At the r2SCAN meta-GGA level, hexagonal Ti<sub>3</sub>CaN<sub>4</sub> (P6<sub>3</sub>/mmc) shows a heat of formation of -1.77 eV atom⁻¹.

At the r2SCAN+rVV10 level, rhombohedral Sn<sub>2</sub>SrP<sub>2</sub> (R-3m) shows a heat of formation of -0.62 eV atom⁻¹.

According to r2SCAN meta-GGA, Y8Pt8O27 (Pmm2) has a heat of formation of -2.23 eV atom⁻¹.

According to r2SCAN meta-GGA, hexagonal GaZnTm (P6<sub>3</sub>mc) has a heat of formation of -0.67 eV atom⁻¹.

At the r2SCAN+rVV10 level, orthorhombic Cd<sub>5</sub>Si<sub>2</sub>As<sub>6</sub> (P2<sub>1</sub>2<sub>1</sub>2<sub>1</sub>) shows a heat of formation of -0.07 eV atom⁻¹.

According to r2SCAN meta-GGA, cubic GaCo<sub>8</sub>Fe<sub>4</sub>Mn<sub>3</sub> (Pm-3m) has a heat of formation of -0.21 eV atom⁻¹.

According to r2SCAN+U, delafossite RhCuO<sub>2</sub> has a heat of formation of -0.88 eV atom⁻¹.

At the r2SCAN meta-GGA level, monoclinic WNb<sub>2</sub>La<sub>2</sub>SrO<sub>12</sub> (C2/c) shows a heat of formation of -3.22 eV atom⁻¹.

At the r2SCAN+rVV10 level, InPb2Bi (P4/mmm) shows a heat of formation of 0.03 eV atom⁻¹.

At the r2SCAN+rVV10 level, orthorhombic SnCu<sub>5</sub>Th (Pnma) shows a heat of formation of -0.25 eV atom⁻¹.

According to r2SCAN meta-GGA, tetragonal Ag<sub>4</sub>AsSe<sub>4</sub>Cl (P4/n) has a heat of formation of -0.21 eV atom⁻¹.

At the r2SCAN+rVV10 level, trigonal Sn<sub>2</sub>SrSb<sub>2</sub> (P-3m1) shows a heat of formation of -0.45 eV atom⁻¹.

According to DFT (PBEsol), LaSi2 (P6/mmm) has a heat of formation of -0.70 eV atom⁻¹. Experiment gives LaSi2 (I41/amd) a formation enthalpy of -44.4 kcal/mol (298 K).

At the r2SCAN+U level, YCu3O6 (C2/c) shows a heat of formation of -1.34 eV atom⁻¹.

According to r2SCAN meta-GGA, Rb2CdZn2Se4 (Ibam) has a heat of formation of -1.06 eV atom⁻¹.

At the r2SCAN+rVV10 level, ZnAs2 (P21/c) shows a heat of formation of -0.20 eV atom⁻¹. When ZnAs2 (P21/c) is measured, the formation enthalpy is -7.6 kcal/mol (298 K).

At the r2SCAN meta-GGA level, rhombohedral InLuO<sub>3</sub> (R-3) shows a heat of formation of -2.81 eV atom⁻¹.

According to r2SCAN+rVV10, monoclinic GeSiH<sub>3</sub> (C2/m) has a heat of formation of 0.06 eV atom⁻¹.

At the r2SCAN meta-GGA level, monoclinic YGeSiH<sub>4</sub>BrF<sub>2</sub> (P2/m) shows a heat of formation of -1.42 eV atom⁻¹.

According to HSEsol, MgCd3Si4P8 (Cc) has a heat of formation of -0.32 eV atom⁻¹.

At the B3LYP level, orthorhombic Ti<sub>7</sub>ScNaO<sub>16</sub> (Pmm2) shows a heat of formation of -3.29 eV atom⁻¹.

At the DFT (PBEsol) level, rhombohedral PtLi<sub>2</sub>Ge<sub>2</sub> (R-3m) shows a heat of formation of -0.51 eV atom⁻¹.

At the r2SCAN meta-GGA level, tetragonal Be<sub>4</sub>HgI<sub>10</sub> (I-4) shows a heat of formation of -0.59 eV atom⁻¹.

According to r2SCAN+rVV10, trigonal Y<sub>3</sub>SbTe<sub>2</sub> (P-3m1) has a heat of formation of -1.52 eV atom⁻¹.